formula	space group	case	theory	remark	formation energy [eV]
HfNi2ZnAl4	I4/mmm, #139	neutral vacancy on the Hf sublattice (V_Hf), 32 atoms per supercell, pure elements as reference	DFT-HSE06	doubtful: it includes the strain energy of another functional's geometry	2.64
ZrNi4P2	P42/mnm, #136	neutral vacancy on the Ni sublattice (V_Ni), 28 atoms per supercell, pure elements as reference	DFT (LDA)	doubtful: it includes the strain energy of another functional's geometry	1.53
HgZn2SeTe2	P1, #1	neutral vacancy on the Te sublattice (V_Te) (site 1 of 4), 24 atoms per supercell, pure elements as reference	PET-OMat-S (machine-learned potential)	-	1.44
Sc4RuRh2Sn	R-3m, #166	neutral vacancy on the Sc sublattice (V_Sc) (11-fold site), 32 atoms per supercell, pure elements as reference	r²SCAN+SOC	doubtful: it includes the strain energy of another functional's geometry	2.40
Al6N5P	P31m, #157	neutral vacancy on the N sublattice (V_N) (site 2 of 2), 36 atoms per supercell, pure elements as reference	DFT-HSE06	-	5.33
Sc5ZrSb6	C2/m, #12	neutral vacancy on the Sc sublattice (V_Sc) (site 3 of 3), 48 atoms per supercell, pure elements as reference	r²SCAN+D3(BJ)-ATM	-	3.18
Ta2VFe3	R-3m, #166	neutral antisite Ta on the vanadium sublattice (Ta_V), 24 atoms per supercell, pure elements as reference	optPBE-vdW	doubtful: it includes the strain energy of another functional's geometry	0.50
LiH2N	-	neutral vacancy on the H sublattice (V_H) in a sheet, 48 atoms per supercell, pure elements as reference	MACE-MPA-0+D3(BJ) (machine-learned potential)	-	2.25